First-principles data

ωB97M-V without VV10//ωB97X-D3(BJ) gives gaseous CaS (name: calcium monosulfide) (remark: not checked against measurements) a mean static electronic polarisability of 12.3 Å^3.

ωB97M-V without VV10//ωB97X-D3(BJ) predicts that gaseous Ir(CO)(PMe3) (name: carbonyl(trimethylphosphine)iridium) (remark: not checked against measurements) has a mean static electronic polarisability of 19.1 Å^3.

ωB97M-V without VV10//ωB97X-D3(BJ) predicts that gaseous SO2Br2 (name: dibromodioxosulfur) (remark: not checked against measurements) has a mean static electronic polarisability of 10.9 Å^3.

ωB97M-V without VV10//ωB97X-D3(BJ) predicts that gaseous AlH2(NEtMe2) (name: (ethyldimethylamine)dihydridoaluminium) (remark: not checked against measurements) has a mean static electronic polarisability of 15.9 Å^3.

ωB97M-V without VV10//ωB97X-D3(BJ) predicts that gaseous Mo(Me-amd) (name: (N,N'-dimethylacetamidinato)molybdenum) (remark: not checked against measurements) has a mean static electronic polarisability of 21.9 Å^3.

ωB97M-V without VV10//ωB97X-D3(BJ) predicts that gaseous Sb(CF3)3 (name: tris(trifluoromethyl)antimony) (remark: not checked against measurements) has a mean static electronic polarisability of 13.0 Å^3.

ωB97M-V without VV10//ωB97X-D3(BJ) predicts that gaseous TeCl(NEtMe) (name: chloro(ethylmethylamido)tellurium) (remark: not checked against measurements) has a mean static electronic polarisability of 15.1 Å^3.

ωB97M-V without VV10//ωB97X-D3(BJ) gives gaseous MgClI (name: chloroiodomagnesium) (remark: not checked against measurements) a mean static electronic polarisability of 10.8 Å^3.

ωB97M-V without VV10//ωB97X-D3(BJ) gives gaseous WPhF5 (name: pentafluoro(phenyl)tungsten) (remark: not checked against measurements) a mean static electronic polarisability of 18.0 Å^3.

ωB97M-V without VV10//ωB97X-D3(BJ) gives gaseous SiHClBrI (name: bromochloroiodosilane) (remark: not checked against measurements) a mean static electronic polarisability of 14.1 Å^3.

ωB97M-V without VV10//ωB97X-D3(BJ) predicts that gaseous Pt(C2H4)(CO)2 (name: dicarbonyl(ethylene)platinum) (remark: not checked against measurements) has a mean static electronic polarisability of 13.3 Å^3.

ωB97M-V without VV10//ωB97X-D3(BJ) predicts that gaseous Si(NMe2)2(OiPr) (name: bis(dimethylamido)(isopropoxo)silicon) (remark: not checked against measurements) has a mean static electronic polarisability of 21.2 Å^3.

ωB97M-V without VV10//ωB97X-D3(BJ) predicts that gaseous SbCl2(NCO) (name: dichloro(isocyanato)antimony) (remark: not checked against measurements) has a mean static electronic polarisability of 12.9 Å^3.

ωB97M-V without VV10//ωB97X-D3(BJ) gives gaseous GaH2(OMe) (name: dihydrido(methoxo)gallium) (remark: not checked against measurements) a mean static electronic polarisability of 7.07 Å^3.

ωB97M-V without VV10//ωB97X-D3(BJ) predicts that gaseous Zn(MeCp) (name: (methylcyclopentadienyl)zinc) (remark: not checked against measurements) has a mean static electronic polarisability of 14.6 Å^3.

ωB97M-V without VV10//ωB97X-D3(BJ) gives gaseous TiCl2I (name: dichloroiodotitanium) (remark: not checked against measurements) a mean static electronic polarisability of 14.7 Å^3.

ωB97M-V without VV10//ωB97X-D3(BJ) predicts that gaseous CoF3 (name: cobalt trifluoride) (remark: not checked against measurements) has a mean static electronic polarisability of 4.49 Å^3.

ωB97M-V without VV10//ωB97X-D3(BJ) gives gaseous CuCl(OH2) (name: aquachlorocopper) (remark: not checked against measurements) a mean static electronic polarisability of 6.88 Å^3.

ωB97M-V without VV10//ωB97X-D3(BJ) gives gaseous AlCl2(Me-amd) (name: dichloro(N,N'-dimethylacetamidinato)aluminium) (remark: not checked against measurements) a mean static electronic polarisability of 16.9 Å^3.

ωB97M-V without VV10//ωB97X-D3(BJ) gives gaseous AlH2(OEt) (name: ethoxodihydridoaluminium) (remark: not checked against measurements) a mean static electronic polarisability of 8.65 Å^3.

ωB97M-V without VV10//ωB97X-D3(BJ) predicts that gaseous Sn(O2CH)2 (name: bis(formato)tin) (remark: not checked against measurements) has a mean static electronic polarisability of 10.8 Å^3.

ωB97M-V without VV10//ωB97X-D3(BJ) predicts that gaseous Mo(CO)4(OH2) (name: aquatetracarbonylmolybdenum) (remark: not checked against measurements) has a mean static electronic polarisability of 17.2 Å^3.

ωB97M-V without VV10//ωB97X-D3(BJ) gives gaseous ZnEt (name: ethylzinc) (remark: not checked against measurements) a mean static electronic polarisability of 10.4 Å^3.

ωB97M-V without VV10//ωB97X-D3(BJ) predicts that gaseous BeO (name: beryllium monoxide) (remark: not checked against measurements) has a mean static electronic polarisability of 3.97 Å^3.

ωB97M-V without VV10//ωB97X-D3(BJ) predicts that gaseous NbMe3 (name: trimethylniobium) (remark: not checked against measurements) has a mean static electronic polarisability of 14.1 Å^3.

ωB97M-V without VV10//ωB97X-D3(BJ) gives gaseous In(dmp) (name: (3-dimethylaminopropyl)indium) (remark: not checked against measurements) a mean static electronic polarisability of 18.6 Å^3.

ωB97M-V without VV10//ωB97X-D3(BJ) gives gaseous SnCl(OMe) (name: chloro(methoxo)tin) (remark: not checked against measurements) a mean static electronic polarisability of 10.7 Å^3.

ωB97M-V without VV10//ωB97X-D3(BJ) gives gaseous SiEt(OMe)3 (name: ethyltrimethoxysilane) (remark: not checked against measurements) a mean static electronic polarisability of 14.5 Å^3.

ωB97M-V without VV10//ωB97X-D3(BJ) predicts that gaseous Si(NH2)(NMe2)2 (name: amidobis(dimethylamido)silicon) (remark: not checked against measurements) has a mean static electronic polarisability of 16.9 Å^3.

ωB97M-V without VV10//ωB97X-D3(BJ) predicts that gaseous TaClBr3 (name: tribromochlorotantalum) (remark: not checked against measurements) has a mean static electronic polarisability of 18.4 Å^3.

ωB97M-V without VV10//ωB97X-D3(BJ) gives gaseous Mg(NEt2)(OH) (name: (diethylamido)(hydroxo)magnesium) (remark: not checked against measurements) a mean static electronic polarisability of 13.0 Å^3.

ωB97M-V without VV10//ωB97X-D3(BJ) gives gaseous IrOCl3 (name: trichlorooxoiridium) (remark: not checked against measurements) a mean static electronic polarisability of 12.9 Å^3.